According to DFT (PBEsol), TiSi2O6 (C222) (uniaxial [100] strain of -1%) has a theoretical Eg of 4.22 eV. According to hybrid DFT (HSE06), Sc2O2Se (I4/mmm) (at 15 gigapascals) has a theoretical minimum direct band gap of 3.270 eV. According to rev-vdW-DF2, Ge4SSe2Te (Pm) (uniaxial [010] strain of +1.5%) has a lattice constant a of 4.402 angstrom, a b lattice parameter of 3.977 angstrom, a length of lattice vector c of 11.05 angstrom, a density ρ of 5.221 g/cm3, an average nearest-neighbour interatomic distance of 2.564 angstrom and a shortest Ge–neighbor distance in the first coordination shell of 2.426 angstrom. At the DFT (PBE) level, CdHgSTe (P3m1) ((0001) biaxial strain, ε = -0.8%) shows a ΔE vs. the undeformed cell of 0.874 meV/atom and an average in-plane stress (σxx + σyy)/2 (tensile > 0) of -0.555 GPa. Measurements on BN (cubic) find a static permittivity of 7.1 (polycrystal, 298 K, hot-pressed compact of crystallites, infrared reflectivity oscillator analysis). According to DFT (r2SCAN), w-BN (P63mc) has a total (electronic + ionic) dielectric constant of 6.9. According to revTPSS, TiTa2NbC4 (C2/m) (remark: doubtful: it includes the strain energy of another functional's geometry) has an enthalpy of formation of -0.83 eV/atom. According to r2SCAN+D3(BJ)-ATM, Pd7Ga3 (C2/m) ((001) biaxial strain, ε = -3%) (remark: doubtful: the average over energy may be far from the value at the Fermi level itself, and can even change the other way) has a near-Fermi-level density of states (DOS, window half-width ≈ 0.2 eV) of 0.257 states/eV per atom. According to DFT (PBE), HfV2IrO8 (C2/m) has an average V-site bond length (6 nearest neighbors) of 1.929 angstrom. According to DFT (PBEsol), defect chalcopyrite ZnGa2S4 has a theoretical minimum direct band gap of 2.250 eV. At the DFT (PBEsol) level, Re2CoB2 (P4/mbm) shows a volume of 9.8 Å3/atom. At the DFT (PBE) level, defect chalcopyrite ZnGa2Se4 ((001) biaxial strain, ε = -2%) shows a mh* (harmonic average over directions) of 0.267 mₑ. According to DFT-LDA, CoPdSi2 (P21) has a near-Fermi-level density of states (DOS, window half-width ≈ 0.2 eV) of 0.411 states/eV per atom. At the DFT (PBE) level, Hf2SnSiO8 (I-4m2) (uniaxially strained by +2.4% along [110], zero transverse strain) shows an average nearest-neighbour interatomic distance of 1.865 angstrom, a shortest Si–neighbor distance in the first coordination shell of 1.665 angstrom and a distance from Si to its farthest first-shell neighbor of 1.665 angstrom. According to DFT (PBE), Co2PdPtCu4 (P4mm) ((001) biaxial strain, ε = +0.75%) has a volume of 12.8 Å3/atom. At the rev-vdW-DF2 level, AuBr (P42/ncm) (+1.6% biaxial strain in the (001) plane, other dimensions held) shows a theoretical minimum direct band gap of 1.292 eV. According to MS2, a sheet of ordered SnS0.5Se1.5 (remark: doubtful: it includes the strain energy of another functional's geometry) has an enthalpy of formation of -0.42 eV/atom. At the DFT (PBEsol) level, InGaAl2O6 (R3) (-3.6% (0001) biaxial strain, out-of-plane dimension fixed) shows an average nearest-neighbour interatomic distance of 1.862 angstrom, a shortest Al–neighbor distance in the first coordination shell of 1.827 angstrom and a distance from Al to its farthest first-shell neighbor of 1.933 angstrom. According to DFT (PBEsol), WMo2 (Fmmm) (uniaxial [001] strain of -1%) has a volume of 15.4 Å3/atom. At the DFT (PBEsol) level, WMoO6 (Amm2) (+2.4% shear strain between [100] and [010]) (remark: doubtful) shows an average nearest-neighbour interatomic distance of 1.796 angstrom, a shortest W–neighbor distance in the first coordination shell of 1.793 angstrom and a distance from W to its farthest first-shell neighbor of 2.101 angstrom. At the DFT (PBEsol) level, Ga2AlPSb2 (P3m1) ((0001) biaxial strain, ε = +1.5%) shows a volume of 26.5 Å3/atom. According to DFT (r2SCAN), Li4BaMgSi2 (Pmm2) (-3.6% (100) biaxial strain, out-of-plane dimension fixed) has a ΔE vs. the undeformed cell of 15.90 meV/atom and an average in-plane stress (σxx + σyy)/2 (tensile > 0) of -3.313 GPa. At the DFT (PBE) level, W2MoO9 (Cmmm) ((010) biaxial strain, ε = +1%) shows a volume of 15.6 Å3/atom. According to DFT (PBEsol), In2CS (P3m1) (+2% biaxial strain in the (0001) plane) (remark: without LO-TO splitting) has an ω_max(Γ) of 525 cm⁻¹. According to GW (G0W0@PBE), WMoS3Se (P3m1) has a theoretical Eg of 1.22 eV.